Simulation summary

bare copper(111), reaction Ru(chd)(CO)3 → Ru(CO)3* + chd* (Ru(chd)(CO)3 = tricarbonyl(1,3-cyclohexadiene)ruthenium) at a full inhibitor layer of 3-hexyne (bound by hexyne → C6H9* + ½ H2; 2.7 per nm²), less one molecule per cell,, cell footprint 1.48 nm² / optB88-vdW//r2SCAN+rVV10 (remark: not checked against measurements; the inhibitors move aside, over an unknown barrier; the top may be a constrained point on the way into the layer) / energy of the transition state with respect to the separated reactants: -0.42 eV / inhibitor-induced shift in transition-state energy (inhibited minus uninhibited surface, each at its best site): 0.20 eV